Compound  Method  Remark  Insulator density [g/cc]  Optical dielectric constant of the insulator
a-Si0.8Zr0.2O2 on top of Si  DFT (r2SCAN)  a learned potential made the glass; this method failed its lab check  2.627  2.398
a-Ga0.6Y0.4O1.29N0.14 on top of 4H-SiC  DFT (r2SCAN)  a learned potential made the glass  4.999  3.702